Computed values

CH3N(CH)CH(ads) → CH3NCH(ads) + CH(ads) on Mo(110)
functional: rev-vdW-DF2
remark: not checked against measurements
reaction energy (each species adsorbed separately): -1.59 eV

reaction Ru(Me-amd)(CO)2* → Ru(CO)2* + Me-amd* on Ru(10-15), Me-amd: N,N'-dimethylacetamidinate
functional: RPBE//rev-vdW-DF2
remark: this method puts whole depositions too far uphill
reaction energy (each species adsorbed separately): -0.59 eV

amorphous SiO2 with 4.1 OH per nm², reaction [C2H3O2]* + Hf(OiPr)4 → OiPr* + [C2H3O2]Hf(OiPr)3 (Hf(OiPr)4 = tetraisopropoxohafnium) at a full inhibitor layer of acetic acid (bound by AcOH + OH* → C2H3O2* + H2O; 3.4 per nm²), less one molecule per cell,, 1.45 nm² cell
functional: HSE06-D3(BJ)//r2SCAN+rVV10
remark: not checked against measurements; one patch of a glass that a learned potential made; the slab has a lower form
reaction energy (from the separated reactants to the adsorbed products): -1.59 eV
reaction energy (from the separated reactants to the separated products): -0.29 eV